Calculated properties

| formula | space group | theory | optical dielectric constant calculated with r2SCAN |
|---|---|---|---|
| ScBr₃ | R3̄c, #167 | r2SCAN | 4.60 |
| NaAlO₂ | P3₁21, #152 | r2SCAN | 2.50 |
| BaYCuSe₃ | Cmcm, #63 | r2SCAN | 6.68 |
| Ag₂GeS₃ | Cmc2₁, #36 | r2SCAN | 7.18 |